Calculated properties

[r2SCAN+rVV10 with HSE06 band edges] single-layer GaTe on an Au(111) electrode (remark: this method failed a lab check: a barrier's change between two contacts, against spectra): electron injection barrier = 0.644 eV, hole injection barrier = 1.48 eV
[r2SCAN+rVV10 with HSE06 band edges] face-centered cubic Ag(100) on a cubic Rb₂SnCl₆(111) substrate, coincidence cell 4 (remark: this method failed a lab check: a barrier's change between two metals on one substrate): electron injection barrier = 0.322 eV, hole injection barrier = 3.45 eV
[r2SCAN with HSE06 band edges] WC on a GaAs(110) substrate (remark: this method failed a lab check: a barrier's change between two contacts on one III–V crystal; this method failed a lab check: a barrier's change between two nitrides or other such compounds on Si or Ge): electron injection barrier = 0.564 eV, hole injection barrier = 0.662 eV
[r2SCAN+rVV10 with HSE06 band edges] face-centered cubic Ag(111) on an orthorhombic CsCuO(110) substrate (remark: this method failed a lab check: a barrier's change between two metals on one substrate): electron injection barrier = 1.54 eV, hole injection barrier = 0.650 eV
[r2SCAN+rVV10 with HSE06 band edges] fluorite-structured BaF₂(110) covered by Au(001): electron injection barrier = 4.92 eV
[r2SCAN+rVV10 with HSE06 band edges] TiO2-terminated cubic perovskite-structured SrTiO₃(001) covered by Pt(001): electron injection barrier = 0.915 eV
[r2SCAN with HSE06 band edges] MnSi on a GaSb(110) substrate (remark: this method failed a lab check: a barrier's change between two contacts on one III–V crystal; this method failed a lab check: a barrier's change between two nitrides or other such compounds on Si or Ge): electron injection barrier = 0.125 eV, hole injection barrier = 0.412 eV
[r2SCAN+rVV10 with HSE06 band edges] hexagonal Zn(0001) on a hexagonal BeO(101̄0) substrate (remark: this method failed a lab check: a barrier's change between two metals on one substrate): electron injection barrier = 4.48 eV, hole injection barrier = 5.12 eV
[r2SCAN+rVV10 with HSE06 band edges] trigonal Sb₂Te(0001) on an orthorhombic SiSe₂(100) substrate (remark: this method failed a lab check: a barrier's change between two metals on one substrate): electron injection barrier = 0.659 eV, hole injection barrier = 2.00 eV
[r2SCAN+rVV10 with HSE06 band edges] fcc Cu(100) on a cubic ZnAl₂O₄(100) substrate (remark: this method failed a lab check: a barrier's change between two metals on one substrate): electron injection barrier = 2.51 eV, hole injection barrier = 3.52 eV
[r2SCAN with HSE06 band edges] Ti2AlC on AlGaAs2(001) (remark: this method failed a lab check: a barrier's change between two contacts on one III–V crystal; this method failed a lab check: a barrier's change between two nitrides or other such compounds on Si or Ge): electron injection barrier = 0.773 eV, hole injection barrier = 0.966 eV
[r2SCAN+rVV10 with HSE06 band edges] Pnma IrGe(001) on P63/mmc BN(0001) (remark: this method failed a lab check: a barrier's change between two metals on one substrate): electron injection barrier = 3.01 eV, hole injection barrier = 2.51 eV
[r2SCAN+rVV10 with HSE06 band edges] scheelite-structured SrMoO₄(112) covered by Au(111): electron injection barrier = 1.96 eV
[r2SCAN+rVV10 with HSE06 band edges] P63/mmc Ta4AlC3(0001) on P-3m1 SnS2(0001) (remark: this method failed a lab check: a barrier's change between two metals on one substrate): electron injection barrier = 0.587 eV, hole injection barrier = 1.70 eV
[r2SCAN+rVV10 with HSE06 band edges] cubic ZrB₁₂(111) on a cubic HfO₂(111) substrate, coincidence cell 3 (remark: this method failed a lab check: a barrier's change between two metals on one substrate): electron injection barrier = 1.75 eV, hole injection barrier = 3.68 eV
[r2SCAN+rVV10 with HSE06 band edges] hexagonal Mg(0001) on a hexagonal NaO(0001) substrate, coincidence cell 2 (remark: this method failed a lab check: a barrier's change between two metals on one substrate): electron injection barrier = 1.17 eV, hole injection barrier = 2.81 eV